Calculated properties

formula & symmetry & functional & average band spin splitting at the Fermi energy calculated with r2SCAN [meV] \\
\hline
trigonal Au3GaBi2 & No. 156 & r2SCAN with spin-orbit coupling & 185 \\
monoclinic Zr5Te6 & No. 6 & r2SCAN with spin-orbit coupling & 22 \\
cubic LiAuGe & No. 216 & r2SCAN with spin-orbit coupling & 272 \\
PbPt2Te3 & P3m1 & r2SCAN with spin-orbit coupling & 146 \\
tetragonal LaNiSi & No. 109 & r2SCAN with spin-orbit coupling & 26 \\
hexagonal LaPtGe & No. 187 & r2SCAN with spin-orbit coupling & 139 \\
cubic PbAuSe & No. 198 & r2SCAN with spin-orbit coupling & 50 \\
AgTl2Bi2 & Amm2 & r2SCAN with spin-orbit coupling & 253 \\